Simulation summary

[rev-vdW-DF2//r²SCAN+rVV10] H-terminated Si(100)-(2×1), one H per surface dimer atom, reaction Si-H* + Mo(NMe2)4 → Si-NMe2* + MoH(NMe2)3 (Mo(NMe2)4 = tetrakis(dimethylamido)molybdenum), surface cell area 1.18 nm² (remark: r2SCAN+rVV10 missed its lab check on barriers; an electron probably moves on adsorption; from a constrained structure, not a true saddle): activation energy from the adsorbed state = 0.95 eV
[HSE06-D3(BJ)//r²SCAN+rVV10] hydroxylated α-cristobalite SiO₂(101) (4.9 OH/nm², single silanols), etch step (*O)2SiF2 + HCOOH(g) → (*O)SiF2(OCHO) + *OH (HCOOH breaking the Si-O back bond; once the site has reacted with 1 HF), cell area 1.63 nm² (remark: r2SCAN+rVV10 missed its lab check on barriers; a higher saddle may lie on the way): activation barrier relative to the adsorbed reactants = 0.85 eV, ETS (relative to separated reactants) = 0.20 eV, backward activation energy Ea,b = 0.07 eV, overall energy barrier (largest rise from any state to a later one) = 0.90 eV